orthorhombic Si2CN4 (space group Aea2, No. 41) was studied in HSE06, where its theoretical smallest direct gap equals 5.846 eV. Within SCAN+rVV10, Be2Hg2ZnS5 (space group I-4m2) is found to have a theoretical band gap of 1.31 eV. Within LDA, tetragonal BaRh2GaAs (space group I4mm, No. 107) (+1% (100) biaxial strain) is found to have a theoretical band gap of 0.00 eV. Within AM05, monoclinic Mg2Cd3S5 (space group Cm, No. 8) (remark: doubtful: it includes the strain energy of another functional's geometry) is found to have an energy of formation of -0.88 eV per atom. tetragonal IrGe2 (space group I4/mcm, No. 140) was studied in PBEsol, where its density of states within about 0.2 eV of the Fermi level equals 0.353 states/eV per atom, its shear modulus (Hill average) equals 63.16 GPa, its Young's modulus (Hill average) equals 169.1 GPa, its energy relative to the Fm-3m structure equals 44.01 meV/atom, its Poisson's ratio (Hill average) equals 0.339 and its longitudinal speed of sound in a polycrystal equals 4.670 km/s. Within DD-PBE0, cubic gallium(III) nitride (uniaxial [111] strain of +3%, laterally clamped) is found to have a theoretical smallest direct gap of 2.660 eV. In experiments on unstrained GaN (zincblende, F-43m), the band gap is 3.3 eV (0 K). Within HSE06, monoclinic SnCSi3 (space group Cm, No. 8) is found to have a theoretical band gap of 0.00 eV. Within PBEsol, Zn2InSb2 (space group P-3m1) is found to have a bulk modulus of 49 GPa.